DFT (LDA) predicts that ordered MoSe1.5Te0.5 in P3m1 (24% unlike-species pairs, P3m1 ordering) (remark: doubtful: it includes the strain energy of another functional's geometry) has a configurational energy relative to the ordered P3m1 structure containing 6% unlike pairs of -0.004 meV atom⁻¹.